DFT results

Compound, Space group, System, Method, Magnetic moment on the W atom [μ_B]
Ru, P63/mmc, "solute W on the (0001) surface, unreconstructed, with the B step (close-packed, with a triangular microfacet), on the vicinal (01-19) surface with terraces 10.5 Å wide on average, between A and B steps in turn, one W per 8.1 Å of step, with W in place of a top-layer Ru atom in the terrace's middle", PBEsol, 0.0